{"formula": "PdRh2Sb", "sg": "I4/mmm", "xc": "optB88-vdW", "density of states within about 0.4 eV of the Fermi level [states/eV per atom]": 0.958}
{"formula": "MoVSi4", "sg": "Cmme", "xc": "rSCAN", "density of states within about 0.4 eV of the Fermi level [states/eV per atom]": 0.303}
{"formula": "AlCoIrHf", "sg": "F-43m", "xc": "r²SCAN", "density of states within about 0.4 eV of the Fermi level [states/eV per atom]": 0.250, "spin polarisation near the Fermi level [%]": 95.40, "largest spin moment on one atom [μB]": 1.283}
{"formula": "NbZrCN", "sg": "Pmm2", "xc": "HSE12s", "density of states within about 0.4 eV of the Fermi level [states/eV per atom]": 0.270}
{"formula": "beta-Nb2C", "sg": "P-31m", "case": "B substituting for C (site 2 of 2), 1 in 9", "xc": "GGA-PBEsol", "density of states within about 0.4 eV of the Fermi level [states/eV per atom]": 0.533}
{"formula": "NbZrHf2S8", "sg": "Pm", "xc": "rVV10", "density of states within about 0.4 eV of the Fermi level [states/eV per atom]": 0.330, "shear modulus (Hill average) [GPa]": 26.73, "Young's modulus (Hill average) [GPa]": 65.99, "Poisson's ratio (Hill average)": 0.234}
{"formula": "FeUSi", "sg": "Pnma", "xc": "GGA-PBEsol", "density of states within about 0.4 eV of the Fermi level [states/eV per atom]": 1.556}
{"formula": "Ru8Ni", "sg": "I4/mmm", "xc": "WC", "density of states within about 0.4 eV of the Fermi level [states/eV per atom]": 1.063}